Ti2VS4Se2 (P3m1), (0001)-plane biaxial strain: -3% by PBE+D3(BJ) => computed energy band gap 0.00 eV